{"compound": "Y2ScGa6", "space_group": "P6/mmm", "method": "MACE-MPA-0 (machine-learned potential)", "volume [Å^3/atom]": 20}
{"compound": "Hf2S5SeSn", "space_group": "Cm, no. 8", "method": "rev-vdW-DF2", "volume [Å^3/atom]": 23}